DFT results

the intermediate in the aqueous cleavage of the Si-O bond of Si(OH)3-OSiH3 (a cluster model of SiO2) by acid hydrolysis with H3O⁺, 1 further explicit water, etchant at 1 mol/L, associative path; at this point: adduct by B3LYP-D4/C-PCM -> interatomic distance r(Si-O) for the bond to the departing group 1.810 Å
ferroelectric LiNbO3 [R3c, rhombohedral], antimony-for-lithium substitution by DFT-r2SCAN -> Bader charge on Sb for defect charge state q = +4 3.09 e, Bader charge on Sb for defect charge state q = +2 2.09 e